First-principles data

crystal, space group, case, theory, remark, formation energy [eV per atom]
Si13C, Imm2, -, r²SCAN, -, 0.1
orthorhombic Cd4MgHgZn2Te8, Imm2, -, PET-OMAD-S+D3(BJ) (machine-learned potential), -, -0.3
monoclinic Mg2AlNb6C3, Cm, -, vdW-DF3-opt2, -, -0.4
Mg4Zr5, I4/mmm, -, r²SCAN, -, 0.0
triclinic In6HgTe4, P-1, -, MACE-MPA-0 (machine-learned potential), -, -0.2
monoclinic PtSnNb2S8, Pm, -, PET-OMAD-S (machine-learned potential), doubtful: it includes the strain energy of another functional's geometry, -0.7
monoclinic RbVCl6, C2/m, -, r²SCAN, -, -1.5
trigonal YInSe3, P3m1, -, PET-OMat-S (machine-learned potential), doubtful: it includes the strain energy of another functional's geometry, -1.2
Al2SnTe, I-42d, -, HSE, -, -0.2
monoclinic Ba4Si3Ge9, Cm, -, PET-MAD-S 1.6 (machine-learned potential), -, -0.3
orthorhombic AgCdHgAlS4, Ama2, -, PET-OMat-S (machine-learned potential), -, -0.5
MgLaNi2Ga2, P-3m1, -, GGA-PBEsol, -, -0.5
In4Cu4BiSb3, P-43m, -, GGA-PBEsol, -, 0.0
La4YAu5, P4/mmm, -, WC, doubtful: it includes the strain energy of another functional's geometry, -0.7
monoclinic Ti5TaN6, C2/m, -, GGA-PBEsol, -, -1.8
rhombohedral NbSeTe, R3m, "two-dimensional structure, 1L", DFT-LDA, -, -0.6
trigonal Mg2PbS3, P-3m1, -, r²SCAN+D3(BJ), doubtful: it includes the strain energy of another functional's geometry, -1.4
tetragonal Ta5Rh, P4/mmm, -, HSE, doubtful: it includes the strain energy of another functional's geometry, -0.3
tetragonal Ba4Ag8SnBiAs6, I-42m, -, r²SCAN, -, -0.5
monoclinic Zr2TiTe6, C2/m, "two-dimensional structure, 1L", HSE06+D3(BJ), doubtful: it includes the strain energy of another functional's geometry, -0.7
tetragonal Zr5NiZn4, P4/mmm, -, DFT-LDA, doubtful: it includes the strain energy of another functional's geometry, -0.3
monoclinic Ag2In2STeSe2, C2, -, HSE, -, -0.5
monoclinic Ca2RhF8, C2/m, -, SevenNet-l3i5 (machine-learned potential), -, -2.9
orthorhombic Y2Rh2In, Immm, -, SevenNet-l3i5 (machine-learned potential), -, -0.8